DFT results

1. Ru growth on Ru(101̄5) by thermal ALD from dicarbonyl(cyclopentadienyl)(ethyl)ruthenium(II), O₃ and H₂ dosed in that order, doses: 10 Pa for 2 s then 100 Pa for 10 s then 100 Pa for 10 s, with 5 s purges: a mean-field microkinetic model on rev-vdW-DF2 (worse than guessing on published processes) (remark: this model missed its lab check; every site acts as a step edge in the model; the precursor already loosens a ligand as it lands; the model has no sink for the precursor's carbon, so any that stays limits growth; self-limited growth) net Ru loading per cycle at T = 200 °C 3.0 atoms/nm², net Ru loading per cycle at T = 300 °C 2.7 atoms/nm², net Ru loading per cycle at T = 400 °C 2.8 atoms/nm²